CdHg2Zn2Te5 (P1), Sn substituting for Zn (site 2 of 2), 1 in every 6 substituted by HSE06 (remark: doubtful: it includes the strain energy of another functional's geometry) → energy of substitution 1.4 eV
CuGe3As4 (Pmn2_1), Sb substituting for As (site 1 of 3), 1 in every 16 substituted by LDA → electronic density of states near the Fermi level (within about 0.4 eV) 0.288 states/eV per atom